DFT results

With GGA-PBE, we obtain for L12 Pt3In [Pm-3m] (biaxially strained by -1% in the (001) plane) an electronic density of states near the Fermi level (within about 0.2 eV) of 0.726 states/eV per atom and an average band velocity magnitude at EF of 4.015 10⁵ m/s.
Calculations on VWCN [P3m1] with GGA-PBE yield an electronic density of states near the Fermi level (within about 0.2 eV) of 0.202 states/eV per atom and an average band velocity magnitude at EF of 2.749 10⁵ m/s.
With GGA-PBEsol, we obtain for vanadium nitride [P-6m2] (cell parameters taken from TaN) (remark: doubtful) an electronic density of states near the Fermi level (within about 0.2 eV) of 0.184 states/eV per atom.
With GGA-PBEsol, we obtain for HfMoN [P3m1] an electronic density of states near the Fermi level (within about 0.2 eV) of 0.304 states/eV per atom, an average band velocity magnitude at EF of 5.811 10⁵ m/s, a Voigt–Reuss–Hill shear modulus of 128.2 GPa, a VRH Young's modulus of 326.4 GPa, a c11 of 441.9 GPa and a c12 of 114.2 GPa.
Calculations on LiAg2Al [Fm-3m] with LAK yield an electronic density of states near the Fermi level (within about 0.2 eV) of 0.275 states/eV per atom and an average band velocity magnitude at EF of 12.36 10⁵ m/s.
With PBE+D3(BJ), we obtain for SrCuP [P6_3/mmc] (cell parameters taken from CaCuP) (remark: doubtful) an electronic density of states near the Fermi level (within about 0.2 eV) of 0.063 states/eV per atom.
Calculations on Nb2C [P-3m1] with r²SCAN yield an electronic density of states near the Fermi level (within about 0.2 eV) of 0.332 states/eV per atom, an average band velocity magnitude at EF of 3.367 10⁵ m/s, a Drude plasma energy ħω_p averaged over directions of 3.106 eV, an ωp (basal plane) of 3.011 eV, a Drude ħω_p (c-axis component) of 3.289 eV and a product of resistivity and electron mean free path, averaged over directions of 25.45 10⁻¹⁶ Ω m².
Calculations on AgCuAl2 [R3m] with LDA yield an electronic density of states near the Fermi level (within about 0.2 eV) of 0.273 states/eV per atom and an average band velocity magnitude at EF of 9.038 10⁵ m/s.
With SCAN, we obtain for LaPd2Ge2 [I4/mmm] an electronic density of states near the Fermi level (within about 0.2 eV) of 0.510 states/eV per atom.
Calculations on YRu2Si2 [I4/mmm] (cell parameters taken from LaRu2Si2) with GGA-PBE yield an electronic density of states near the Fermi level (within about 0.2 eV) of 0.524 states/eV per atom.
Calculations on B1 niobium carbide with r²SCAN yield an electronic density of states near the Fermi level (within about 0.2 eV) of 0.352 states/eV per atom, an average band velocity magnitude at EF of 8.495 10⁵ m/s, a Drude plasma energy ħω_p averaged over directions of 7.633 eV and a product of resistivity and electron mean free path, averaged over directions of 7.217 10⁻¹⁶ Ω m².
With GGA-PBE, we obtain for LaGeSi [P63/mmc] an electronic density of states near the Fermi level (within about 0.2 eV) of 0.720 states/eV per atom.
With r²SCAN, we obtain for Lu [P63/mmc] an electronic density of states near the Fermi level (within about 0.2 eV) of 1.643 states/eV per atom, an average band velocity magnitude at EF of 3.074 10⁵ m/s, a Drude plasma energy ħω_p averaged over directions of 4.106 eV, an ωp (basal plane) of 3.417 eV, a Drude ħω_p (c-axis component) of 5.219 eV and a product of resistivity and electron mean free path, averaged over directions of 10.11 10⁻¹⁶ Ω m².
Calculations on TaNbC2 [P4/mmm] with BLYP yield an electronic density of states near the Fermi level (within about 0.2 eV) of 0.346 states/eV per atom and an average band velocity magnitude at EF of 8.314 10⁵ m/s.
With LDA (VWN), we obtain for Nb [Im-3m] an electronic density of states near the Fermi level (within about 0.2 eV) of 1.534 states/eV per atom and an average band velocity magnitude at EF of 5.605 10⁵ m/s.
With PW91, we obtain for NiAs-type SnCu [P6_3/mmc] (uniaxially strained by -1% along [0001]) an electronic density of states near the Fermi level (within about 0.2 eV) of 0.336 states/eV per atom, an average band velocity magnitude at EF of 11.81 10⁵ m/s, an E_strain of 0.930 meV atom⁻¹ and a uniaxial stress σ (positive in tension) of -1.389 GPa.
With GGA-PBE, we obtain for hcp Sc [P63/mmc] (at 6 GPa) an electronic density of states near the Fermi level (within about 0.2 eV) of 1.742 states/eV per atom and an average band velocity magnitude at EF of 2.727 10⁵ m/s.
With GGA-PBEsol, we obtain for ordered Si0.5Sn0.5 [R-3m] an electronic density of states near the Fermi level (within about 0.2 eV) of 0.244 states/eV per atom, an average band velocity magnitude at EF of 4.735 10⁵ m/s, a Voigt–Reuss–Hill shear modulus of 20.19 GPa, a VRH Young's modulus of 53.83 GPa, a c11 of 70.32 GPa and a c12 of 38.25 GPa.
Calculations on ordered Ta0.5Nb0.5N [P-6m2] (cell parameters taken from TaNbC2) with vdW-DF-C09 (remark: doubtful) yield an electronic density of states near the Fermi level (within about 0.2 eV) of 0.090 states/eV per atom.
With RPBE+SOC, we obtain for θ-tantalum nitride [P-6m2] an electronic density of states near the Fermi level (within about 0.2 eV) of 0.024 states/eV per atom.
Calculations on Pt2Si [I4/mmm] (+3.38% shear strain between [100] and [001]) with WC yield an electronic density of states near the Fermi level (within about 0.2 eV) of 0.249 states/eV per atom and an average band velocity magnitude at EF of 10.44 10⁵ m/s.
With GGA-PBEsol, we obtain for RuGe2 [I4/mmm] an electronic density of states near the Fermi level (within about 0.2 eV) of 0.930 states/eV per atom, an average band velocity magnitude at EF of 3.754 10⁵ m/s, a spin polarisation in the vicinity of the Fermi level of -19.86 % and a largest single-site spin moment (m_max) of 0.224 Bohr magnetons.
Calculations on silver (+1.5% shear, axes [001] and [110]) with PBE+SOC (remark: doubtful) yield an electronic density of states near the Fermi level (within about 0.2 eV) of 0.271 states/eV per atom and an E_strain of 0.241 meV atom⁻¹.
Calculations on strontium monosilicide [Cmcm] (cell parameters taken from CaSi) with GGA-PBE yield an electronic density of states near the Fermi level (within about 0.2 eV) of 0.352 states/eV per atom.